Simulation summary

ordered TiBr2.5Cl0.5 [Amm2]
functional: DFT (LDA)
remark: doubtful: it includes the strain energy of another functional's geometry
heat of formation: -1.6 eV per atom

Hf3SSe3Te2 [Cm], -1.6% biaxial strain in the (100) plane
functional: r2SCAN+D3(BJ)
remark: doubtful: the gap is so narrow that the bands may be crossed or inverted
calculated minimum vertical band gap: 0.200 eV